Computed values

Formula	Symmetry	Case	Theory	Mean Se 3d5/2 BE (with core hole) [eV]	Largest Se 3d5/2 core-level shift between any two sites [eV]
H4Se8Ti3	No. 2	element: Se	r²SCAN, with a core hole	53.70	1.57
CaOSe	P-43m	element: Se	r²SCAN, with a core hole	54.04	7.38